Simulation summary

With r2SCAN, we obtain for TiVB4 [Immm] a second-order elastic constant C44 of 258 GPa, a second-order elastic constant C55 of 255 GPa and a second-order elastic constant C66 of 301 GPa.

Calculations on Pd8Pt2Cu [C2/m, #12] with r2SCAN yield a Pd spin moment magnitude (with SOC) of 0.00 Bohr magnetons, a Pt spin moment magnitude (with SOC) of 0.00 Bohr magnetons and a net spin moment with SOC of 0.00 μB per formula unit.